Calculated properties

r²SCAN run on Ti5TlSe8 [#12] finished: wavelength (dip in reflectance) = 530 nm, reflectance (dip in reflectance) = 29 %
r²SCAN run on InAgPdHf [#216] finished: wavelength (dip in reflectance) = 460 nm, reflectance (dip in reflectance) = 36 %
r²SCAN run on Mn2Hf3Mg [#123] finished: wavelength (dip in reflectance) = 480 nm, reflectance (dip in reflectance) = 51 %
r²SCAN run on Zn4Pt2Ba [#136] finished: wavelength (dip in reflectance) = 680 nm, reflectance (dip in reflectance) = 51 %
r²SCAN run on Hf4ZnInC2 [P-6m2] finished: wavelength (dip in reflectance) = 550 nm, reflectance (dip in reflectance) = 39 %
r2SCAN+rVV10 run on In2TeCl [#59] finished: wavelength (dip in reflectance) = 410 nm, reflectance (dip in reflectance) = 34 %
r²SCAN run on GaAg3Sr2 [#25] finished: wavelength (dip in reflectance) = 670 nm, reflectance (dip in reflectance) = 57 %
r²SCAN run on SrAl3 [P63/mmc] finished: wavelength (dip in reflectance) = 520 nm, reflectance (dip in reflectance) = 54 %